DFT results

compound & space group & theory & result \\
\hline
TiNiSb & F-43m & r2SCAN meta-GGA & number of electrons in occupied 3d states per Ti atom 3.0; barycentre of the filled part of the Ti 3d band referenced to the Fermi energy -2.62 eV; number of electrons in occupied 3d states per Ni atom 8.9; barycentre of the filled part of the Ni 3d band referenced to the Fermi energy -3.19 eV; number of electrons in occupied 5s states per Sb atom 1.6; barycentre of the filled part of the Sb 5s band referenced to the Fermi energy -11.23 eV \\
Ba$_{4}$Au$_{3}$ & C2/m & r2SCAN meta-GGA & bulk modulus K 21 GPa \\
Sr$_{2}$ScS$_{3}$ & P$\bar{3}$m1 & r2SCAN meta-GGA & formation enthalpy -2.26 eV atom⁻¹ \\
TiNiSi-type TiPtGe & - & r2SCAN meta-GGA & elastic stiffness C44 72.9 GPa; elastic stiffness C55 88.8 GPa; elastic stiffness C66 93.9 GPa \\
Ta4Ru5Zn & P4/mmm & r2SCAN meta-GGA & formation enthalpy -0.41 eV atom⁻¹ \\
Hf$_{2}$RhAl$_{3}$ & P6$_{3}$/mmc & r2SCAN meta-GGA & Im ε$_{inter}$ at ħω = 3 eV 14; Im ε$_{inter}$ at ħω = 5 eV 8.3 \\
C3H5KN4O3S & P21/c & r²SCAN+rVV10 & number of electrons in occupied 3p states per K atom 6.0; centroid of the occupied K 3p PDOS (E$_{VBM}$ = 0) -10.76 eV; number of electrons in occupied 2p states per C atom 2.9; centroid of the occupied C 2p PDOS (E$_{VBM}$ = 0) -5.06 eV; number of electrons in occupied 2p states per O atom 4.9; centroid of the occupied O 2p PDOS (E$_{VBM}$ = 0) -2.32 eV \\
C5H16NO5P & P-1 & r²SCAN+rVV10 & bulk modulus K 16 GPa \\